Simulation summary

MACE-MPA-0 (machine-learned potential) gives LaY$_2$RhPd$_2$In$_3$ (Amm2, #38) a lowest optical phonon frequency at Γ (imaginary shown as negative) of 68.31 cm-1.
PBEsol gives SrCa$_4$Ag$_5$ (P4/mmm, #123) a lowest optical phonon frequency at Γ (imaginary shown as negative) of 35.32 cm-1.
r2SCAN gives a 2D sheet of titanium disulphide a lowest optical phonon frequency at Γ (imaginary shown as negative) of 131.4 cm-1.
PET-OMat-S (machine-learned potential) gives CrWNi$_{10}$ (Cm, #8) a lowest optical phonon frequency at Γ (imaginary shown as negative) of 90.01 cm-1.
PBEsol gives W$_2$MnPd$_9$ (P4/mmm, #123) a lowest optical phonon frequency at Γ (imaginary shown as negative) of 68.61 cm-1.
SevenNet-l3i5 (machine-learned potential) predicts that Rb$_2$AgHoF$_6$ (I4/m, #87) has a lowest optical phonon frequency at Γ (imaginary shown as negative) of -34.11 cm-1.
PBEsol gives Co2Sb3 (R-3c) a lowest optical phonon frequency at Γ (imaginary shown as negative) of 74.17 cm-1.
SevenNet-0 (machine-learned potential) predicts that CuMn$_2$InS$_4$ (I-42m, #121) has a lowest optical phonon frequency at Γ (imaginary shown as negative) of 65.16 cm-1.
PBEsol gives TlMnF$_6$ (R-3, #148) a lowest optical phonon frequency at Γ (imaginary shown as negative) of 83.02 cm-1.
SevenNet-l3i5 (machine-learned potential) predicts that RbBrF$_2$ (R-3m, #166) (remark: doubtful: it relaxed to a cell whose proportions differ from the given one's by over 8%) has a lowest optical phonon frequency at Γ (imaginary shown as negative) of 56.13 cm-1.
PBEsol predicts that Hf$_2$Mn (I4/mmm, #139) has a lowest optical phonon frequency at Γ (imaginary shown as negative) of 83.55 cm-1.
r2SCAN gives CdO (Fm-3m) (+0.75% uniaxial strain along [001]) a lowest optical phonon frequency at Γ (imaginary shown as negative) of 248.8 cm-1.
rVV10 gives Tl$_2$Sc$_2$Bi$_2$S (I4/mmm, #139) a lowest optical phonon frequency at Γ (imaginary shown as negative) of 27.14 cm-1.
PBEsol gives YCuAl$_4$Ge$_2$ (R-3m, #166) a lowest optical phonon frequency at Γ (imaginary shown as negative) of 74.39 cm-1.
PET-OMat-S (machine-learned potential) gives Nb$_4$W$_2$Ta$_3$ (P-3m1, #164) a lowest optical phonon frequency at Γ (imaginary shown as negative) of 75.32 cm-1.
MACE-MPA-0 (machine-learned potential) predicts that Na$_2$YAsO$_4$ (P2/m, #10) has a lowest optical phonon frequency at Γ (imaginary shown as negative) of -240.9 cm-1.
LDA gives cesium hexafluorostannate(IV) (Fm-3m, #225) a lowest optical phonon frequency at Γ (imaginary shown as negative) of 69.28 cm-1.
PET-OMAD-S (machine-learned potential) gives AuCuSnTe$_3$ (P2$_1$/m, #11) a lowest optical phonon frequency at Γ (imaginary shown as negative) of 23.42 cm-1.
r2SCAN+D3(BJ) predicts that C$_{52}$H$_{46}$O$_4$ (P-1, #2) (under an applied pressure of 4 GPa) (remark: doubtful: the cell isn't fully relaxed) has a lowest optical phonon frequency at Γ (imaginary shown as negative) of 52.41 cm-1.
MACE-MPA-0 (machine-learned potential) predicts that Pd$_5$Zn$_3$ (Cmmm, #65) has a lowest optical phonon frequency at Γ (imaginary shown as negative) of 48.65 cm-1.
MACE-MPA-0 (machine-learned potential) predicts that Hf$_5$Ga$_4$ (P6$_3$/mcm, #193) has a lowest optical phonon frequency at Γ (imaginary shown as negative) of 49.64 cm-1.
PBEsol predicts that HfSeCl2 (R3m) has a lowest optical phonon frequency at Γ (imaginary shown as negative) of 107.8 cm-1, a one-third of the trace of the high-frequency dielectric tensor of 11.54 and a n$_{avg}$ (long-wavelength limit, mean over directions) of 3.397.
HSE06 predicts that YSc$_2$Pb$_4$ (Immm, #71) has a lowest optical phonon frequency at Γ (imaginary shown as negative) of -30.16 cm-1.
r2SCAN gives ScMnGe (P4/nmm, #129) (remark: doubtful) a lowest optical phonon frequency at Γ (imaginary shown as negative) of 121.6 cm-1.
PET-OMAD-S (machine-learned potential) gives BaAl$_4$ (I4/mmm, #139) (biaxially strained by +1.5% in the (001) plane) a lowest optical phonon frequency at Γ (imaginary shown as negative) of 59.42 cm-1.
SevenNet-l3i5 (machine-learned potential) predicts that Fe$_2$Co$_3$Ge (P-3m1, #164) has a lowest optical phonon frequency at Γ (imaginary shown as negative) of 54.15 cm-1.
SevenNet-l3i5 (machine-learned potential) predicts that Cs$_2$CuIrCl$_6$ (Fm-3m, #225) has a lowest optical phonon frequency at Γ (imaginary shown as negative) of -55.39 cm-1.
SevenNet-l3i5 (machine-learned potential) predicts that Mo$_4$Mn$_5$CrNi$_2$ (C2/m, #12) has a lowest optical phonon frequency at Γ (imaginary shown as negative) of 56.79 cm-1.
PET-OMAD-S (machine-learned potential) gives Ta$_8$Li (I4/mmm, #139) a lowest optical phonon frequency at Γ (imaginary shown as negative) of 64.70 cm-1.
PET-OMat-S (machine-learned potential) predicts that MoWFe$_2$As$_4$ (Pm, #6) has a lowest optical phonon frequency at Γ (imaginary shown as negative) of 83.36 cm-1.
PET-OMAD-S (machine-learned potential) predicts that Ru$_5$InAl$_4$ (P4/mmm, #123) has a lowest optical phonon frequency at Γ (imaginary shown as negative) of 74.30 cm-1.
rVV10 predicts that C$_4$H$_{10}$O (P1, #1) (under an applied pressure of 1.5 GPa) has a lowest optical phonon frequency at Γ (imaginary shown as negative) of 71.16 cm-1.